* FeGa3 (P42/mnm), +0.75% uniaxial strain along [100]: DFT-HSE06 computed VBM–CBM gap 0.95 eV
* CdNi5 (Cmmm): DFT-r2SCAN average DOS within approximately ±0.2 eV of the Fermi level 1.049 states/eV per atom, degree of spin polarisation around E<sub>F</sub> -65.73 %, maximum local spin moment 0.674 μ_B
* Na<sub>4</sub>Co<sub>3</sub>IrTe<sub>8</sub> (R-3m): r2SCAN+rVV10 mean atomic volume 28.0 Å^3/atom
* La<sub>3</sub>Ru<sub>2</sub>Ge<sub>3</sub> (C2/m): DFT-r2SCAN formation energy from the elements -0.68 eV/atom
* Nb<sub>6</sub>FeBi<sub>2</sub> (P-62m), -3% biaxial strain parallel to (11-20): DFT-HSE06 computed VBM–CBM gap 0.00 eV
* Ba<sub>2</sub>AuO<sub>2</sub>Br (R-3m): SevenNet-0 (machine-learned potential) mean atomic volume 28.2 Å^3/atom
* Cs<sub>6</sub>BiSbS<sub>6</sub> (R3m): DFT-r2SCAN mean atomic volume 38.6 Å^3/atom
* tetragonal CaTiO3 (I4/mcm), -0.75% uniaxial strain along [110]: DFT-PBEsol (remark: doubtful) average electron effective mass 0.76 m_e